Calculated properties

compound & symmetry & case & functional & E_vac − EF [eV] \\
\hline
DyMg (1 0 0) & Pm-3m & outermost layer Dy, subsurface Mg & r2SCAN & 2.90 \\
Co₂SiY (0 1 0) & Cmcm & outermost layer Si, subsurface 2 Co & r2SCAN & 4.84 \\
Hg₃Sr (10-10) & P6₃/mmc & outermost layer 2 Hg, subsurface Hg & r2SCAN & 3.59 \\
Sr2Pd2Al & Fdd2 & (010) surface, ending in half a plane of Al over Sr & r2SCAN & 2.70 \\
O₇RuSr₃Ti (1 0 1) & I4mm & outermost layer a half layer of Sr, subsurface O, Sr, O and RuO & r2SCAN & 2.72 \\
Au₃Mg₂Zn (1 0 0) & P4/mmm & outermost layer Mg₂Zn, subsurface 3 Au & r2SCAN & 3.35 \\
CmPt2 & Fd-3m & (311) surface, ending in Pt over Cm & r2SCAN & 4.06 \\
Te₄Ti₅ (1 1 0) & I4/m & outermost layer Te, subsurface Ti & r2SCAN & 3.99 \\
FePt3O8 & P63mc & (0001) surface, ending in 3 O over O & r2SCAN & 7.72 \\
ScNi2 & Fd-3m & (111) surface, ending in 3 Ni over Sc & r2SCAN & 4.71 \\
LuTiSi & P4/nmm & (101) surface, ending in half a plane of Si over Ti & r2SCAN & 4.62 \\
LaRh₅Si₂ (0 1 1) & Immm & outermost layer La, subsurface Rh & r2SCAN & 2.88 \\